DFT results

Calculations on alpha-cristobalite SiO2 [#92] with DFT-r2SCAN (remark: doubtful: it includes the strain energy of another functional's geometry) yield an E − E(Fddd) of -7.08 meV atom⁻¹.

With WC, we obtain for SnO2 (tin oxide) [#180] (remark: doubtful: it includes the strain energy of another functional's geometry) an E − E(Fddd) of 1.57 meV atom⁻¹.